DFT results

According to rev-vdW-DF2, MoSn3S8 (R-3m) (-3.6% biaxial strain in the (11-20) plane) (remark: doubtful: differences from other cells or methods may come from unequal k-meshes, smearings or other settings) has a density of states within about 0.4 eV of the Fermi level of 0.440 states/eV per atom, a spin polarisation near the Fermi level of 18.94 % and a largest spin moment on one atom of 0.786 μB.
According to DFT-PBEsol, Ti2TaMoSe8 (Pmm2) (-2.4% biaxial strain in the (010) plane) has a density of states within about 0.4 eV of the Fermi level of 0.503 states/eV per atom.
At the BLYP level, MoTiGe4 (P2/c) shows a density of states within about 0.4 eV of the Fermi level of 0.515 states/eV per atom.
At the PBE+D3(BJ) level, ReMoS3Se (P-6m2) (+2% (0001) biaxial strain) shows a density of states within about 0.4 eV of the Fermi level of 0.470 states/eV per atom, an energy relative to the unstrained cell of 8.542 meV/atom and a mean in-plane stress, positive in tension of 3.451 GPa.